Calculated properties

compound; space group; theory; E_form [eV per atom]
Eu2 Mg1 O7 Si2; P-421m; PBE+U; -3.4
Pd1 Sb2; C2/c; optB88-vdW; -0.1